zinc-blende HgSe
functional: DFT (PBE)
ΔE_f: -0.22 eV atom⁻¹
expt.: formation enthalpy -58 kJ/mol (α, 298 K, average of high-temperature measurements, third law vapour pressure)